Crystal	Space group	Functional	Minimum optical phonon frequency ω_min at the Γ point (imaginary modes negative) [cm-1]
orthorhombic Al2Ni	Immm, orthorhombic	r²SCAN	209.9